At the PBEsol level, a (001) slab of ScPd₄As₂ (scandium palladium arsenide) in P4₂/mnm (6.0 Å film) shows a surface energy of 1.3 J/m².
According to HISS, a (112̄0) slab of In₃PSb₂ in P3̄m1 (8.0 Å film) (remark: doubtful: it includes the strain energy of another functional's geometry) has a surface energy of 0.5 J/m².
According to PET-MAD-S 1.6 (machine-learned potential), the (110) surface of Ti3Zn2Ga in P4/mmm (7.9 Å film) has a surface energy of 1.9 J/m².
According to PBEsol, a (110) slab of ZrTaIr₂ intermetallic in P4/mmm (8.4 Å film) has a surface energy of 2.6 J/m².
At the r²SCAN+rVV10 level, a (112̄0) slab of CsMnBiCl₆ (cesium manganese bismuth chloride) in P312 (13.7 Å film) (remark: doubtful: it includes the strain energy of another functional's geometry) shows a surface energy of 0.2 J/m².
According to SevenNet-l3i5 (machine-learned potential), a (112̄0) slab of CClGd₂ in R3̄m (3.6 Å film) has a surface energy of 0.5 J/m².
At the PBEsol+D3 level, a (001) slab of K₂MgH₄ (potassium magnesium hydride) in I4/mmm (6.7 Å film) (remark: doubtful: it includes the strain energy of another functional's geometry) shows a surface energy of 0.2 J/m².
According to HSE06, a (101) slab of Ta₂Ge (tantalum germanide) in I4/mcm (6.0 Å film) (remark: doubtful: it includes the strain energy of another functional's geometry) has a surface energy of 2.4 J/m².
According to MACE-MPA-0 (machine-learned potential), a (100) slab of YScSb (yttrium scandium antimonide) in P4/nmm (6.4 Å film) has a surface energy of 1.0 J/m².
According to r²SCAN, the (010) surface of Ca2MgWO6 in P21/c (8.3 Å film) has a surface energy of 1.5 J/m².
According to r²SCAN, the (10-10) surface of AgAlS2 in R-3m (10.1 Å film) has a surface energy of 1.1 J/m².
At the HSE06 level, a (0001) slab of AgCu₈ intermetallic in R3̄ (6.3 Å film) (remark: doubtful: it includes the strain energy of another functional's geometry) shows a surface energy of 1.3 J/m².
At the HSE06 level, a (010) slab of Cs₂Li₃Br₅ (cesium lithium bromide) in C2/m (8.7 Å film) shows a surface energy of 0.1 J/m².
According to MS1, a (112̄0) slab of CHfNNb in P3m1 (7.8 Å film) (remark: doubtful: it includes the strain energy of another functional's geometry) has a surface energy of 2.9 J/m².
At the r²SCAN level, the (010) surface of CuZn3Ga in Cmcm (17.2 Å film) shows a surface energy of 1.0 J/m².
According to PET-MAD-S 1.6 (machine-learned potential), a (112̄0) slab of AgGaTe₂ (silver gallium telluride) in R3m (8.9 Å film) has a surface energy of 0.1 J/m².
According to MACE-MPA-0 (machine-learned potential), a (110) slab of TiFeCoGa intermetallic in F4̄3m (4.1 Å film) has a surface energy of 2.1 J/m².
At the HSEsol level, a (0001) slab of TaCo₃ intermetallic in P6₃/mmc (8.2 Å film) (remark: doubtful: it includes the strain energy of another functional's geometry) shows a surface energy of 1.3 J/m².
According to SevenNet-0 (machine-learned potential), the (11-20) surface of CuPt-ordered Ga2PAs in R3m (3.9 Å film) has a surface energy of 0.5 J/m².
At the HSE06 level, a (010) slab of LiFeAl₂O₆ (lithium iron aluminum oxide) in C2/m (12.6 Å film) (remark: not the ground state) shows a surface energy of 1.4 J/m².
At the LDA level, the (010) surface of orthorhombic CoSe2 in Pnnm (11.4 Å film) (remark: doubtful: it includes the strain energy of another functional's geometry) shows a surface energy of 0.7 J/m².
At the r²SCAN+rVV10 level, the (10-10) surface of ScZn2 in P63/mmc (4.5 Å film) shows a surface energy of 1.5 J/m².
At the PBEsol level, a (110) slab of Ta₂NbRu₃ intermetallic in P4/mmm (6.4 Å film) shows a surface energy of 2.6 J/m².
At the EAM (force field) level, a (010) slab of AuAg₃ intermetallic in C2/m (8.6 Å film) shows a surface energy of 1.1 J/m².
According to WC, a (001) slab of AuSn₄Sb (gold tin antimonide) in C2/c (8.8 Å film) (remark: doubtful: it includes the strain energy of another functional's geometry) has a surface energy of 0.5 J/m².
At the HSE06 level, the (010) surface of SrCa5O6 in C2/m (15.4 Å film) shows a surface energy of 1.7 J/m².
At the HSE06 level, the (010) surface of MgZr3Pt2PdIn2 in Amm2 (19.6 Å film) (remark: doubtful: it includes the strain energy of another functional's geometry) shows a surface energy of 1.8 J/m².
At the r²SCAN level, a (001) slab of Pd₂Al intermetallic in Pnma (3.9 Å film) shows a surface energy of 1.8 J/m².
At the LDA level, a (101) slab of Ba₂H₂Te in I4/mmm (12.4 Å film) (remark: doubtful: it includes the strain energy of another functional's geometry) shows a surface energy of 0.6 J/m².
At the PBEsol level, a (010) slab of In₂O₃ (indium oxide) in Pbcn (11.1 Å film) shows a surface energy of 1.4 J/m².
At the LAK level, a (112̄0) slab of KScSe₂ (potassium scandium selenide) in P3̄m1 (13.7 Å film) (remark: doubtful: it includes the strain energy of another functional's geometry) shows a surface energy of 0.6 J/m².
At the PBEsol level, a (001) slab of Mg₃MoN₃ (magnesium molybdenum nitride) in Cmcm (11.1 Å film) shows a surface energy of 1.0 J/m².